{"formula": "Cd8SSe3Te4", "sg": "P3m1", "case": "Cl substituting for Se (site 2 of 3), 1 in 9", "xc": "HSE", "remark": "doubtful: it includes the strain energy of another functional's geometry", "substitutional energy [eV]": 0.66}